Formula	Space group	Case	Method	Remark	Ionization potential [eV]	experiment
barium oxide	-	(10$\bar{1}$0) surface slab, ca. 8 Å thick, outermost barium exchanged for lead	rev-vdW-DF2	-	4.62	-
(100)-oriented Ga$_3$In$_2$As$_4$Sb surface	I$\bar{4}$m2, #119	8.4 Å thick film	r2SCAN	-	4.68	-
lead sesquioxide	-	(001) surface slab, ca. 9 Å thick, outermost lead exchanged for germanium	HISS	-	5.98	-
(100)-oriented ordered HgSe$_{0.5}$Te$_{0.5}$ surface	P$\bar{4}$m2, #115	11.2 Å thick film	LDA	-	5.11	-
(100)-oriented Ba$_2$HgSbBi surface	Cmc2$_1$, #36	4.9 Å thick film	SG4	-	2.57	-
(010)-oriented MgSiPAs surface	Cc, #9	16.5 Å thick film	r2SCAN	-	5.50	-
(100)-oriented MgFr$_2$F$_4$ surface	I4/mmm, #139	10.5 Å thick film	HISS	-	7.84	-
SrBiBS4	C2/m	(110) surface, 11.2 Å film	r2SCAN+D3(BJ)-ATM+SOC	-	5.65	-
(010)-oriented AlGaAsSb surface	Pmc2$_1$, #26	14.4 Å thick film	PBEsol	-	4.62	-
Sn$_3$Ti$_2$S$_4$Se$_6$	Cm, #8	two-dimensional crystal, 1L	HSE06+D3(BJ)	doubtful	6.33	-
Cs2Zn2STe2	C2/m	(110) surface, 8.2 Å film	PBEsol+D3(BJ)	-	3.88	-
Al$_3$B$_5$N$_5$P$_3$	Cm, #8	two-dimensional crystal, 2 ML	r2SCAN+D3(BJ)	doubtful	4.92	-
TiHf$_3$S$_6$Se$_2$	Cm, #8	two-dimensional crystal, 1L	r2SCAN+D3(BJ)	-	6.23	-
Hf2TiO6	P42/mnm	(001) surface, 18.7 Å film	r2SCAN	-	5.05	-
vanadyl phosphate	-	neutral vanadium vacancy in a sheet, 28-atom host supercell	HSE12s	doubtful	8.82	-
TlAlPo2	I4/mcm	(101) surface, 5.4 Å film	HSE12	-	5.05	-
ordered Hf$_{0.6}$Zr$_{0.4}$Se$_2$	-	two-dimensional crystal	HSEsol	-	6.22	-
(100)-oriented AuNaI$_3$ surface	C2/m, #12	11.0 Å thick film	TPSS	-	5.75	-
Pb2CdSe3	P-3m1	(10-10) surface, 14.6 Å film	HSE12	-	5.27	-
(11$\bar{2}$0)-oriented magnesium oxide surface	P6$_3$mc, #186	6.5 Å thick film	r2SCAN	-	5.82	MgO (Fm-3m): ionisation energy 6.7 eV (MIES)
(11$\bar{2}$0)-oriented TbCsS$_2$ surface	R$\bar{3}$m, #166	4.1 Å thick film	HSE06	-	5.56	-
Ca2PN3	Cmce	(001) surface, 11.2 Å film	r2SCAN+D3(BJ)	-	4.26	-
Al$_2$Mg$_2$S$_2$Se$_3$	P$\bar{3}$m1, #164	two-dimensional crystal, 2 ML	rMGGAC	-	5.21	-
SnLiBr$_3$	-	two-dimensional crystal	LDA	-	6.68	-